crystal  symmetry  functional  remark  mixing enthalpy with respect to P4/nbm SrInAlTe4 and P4/nbm SrInAlSe4 [meV per atom]
orthorhombic SrInAlTe2Se2  Pnc2  hybrid DFT (HSE06)  doubtful: it includes the strain energy of another functional's geometry  19.23